AgCuAl₂Te₄ (silver copper aluminum telluride) (space group I4̄) by an optimally tuned hybrid (PBE-based) -> tuned share of exact exchange at short range 34.1 %, spread of the Wannier function that it's tuned on 3.15 Å²
AgAlO2 (space group P63/mmc) by an optimally tuned hybrid (PBE-based) -> tuned share of exact exchange at short range 32.5 %, spread of the Wannier function that it's tuned on 0.94 Å²
Ge1 S4 Zn2 (space group I4̄) by an optimally tuned hybrid (PBE-based) -> tuned share of exact exchange at short range 28.5 %, spread of the Wannier function that it's tuned on 2.00 Å²
F1 O2 Rb1 S1 (space group P2₁/m) by an optimally tuned hybrid (PBE-based) -> tuned share of exact exchange at short range 38.4 %, spread of the Wannier function that it's tuned on 1.99 Å²
Cu1 La1 O1 Se1 (space group P4/nmm) by an optimally tuned hybrid (PBE-based) -> tuned share of exact exchange at short range 28.5 %, spread of the Wannier function that it's tuned on 2.72 Å²
Ba5Nb4O15 (space group P-3m1) by an optimally tuned hybrid (PBE-based) -> tuned share of exact exchange at short range 23.2 %, spread of the Wannier function that it's tuned on 1.45 Å²
alpha-CsSO₂F (space group Pnma) by an optimally tuned hybrid (PBE-based) -> tuned share of exact exchange at short range 48.2 %, spread of the Wannier function that it's tuned on 3.10 Å²
chalcopyrite MgGeP₂ by an optimally tuned hybrid (PBE-based) -> tuned share of exact exchange at short range 23.0 %, spread of the Wannier function that it's tuned on 2.94 Å²
LaSF (space group P4/nmm) by an optimally tuned hybrid (PBE-based) -> tuned share of exact exchange at short range 28.5 %, spread of the Wannier function that it's tuned on 3.26 Å²